1. orthorhombic strontium orthostannate (Sr₂SnO₄) (No. 64), -3% biaxial strain in the (100) plane: MACE-MPA-0+D3(BJ) (machine-learned potential) minimum optical phonon frequency ω_min at the Γ point (imaginary modes negative) -57.21 cm^-1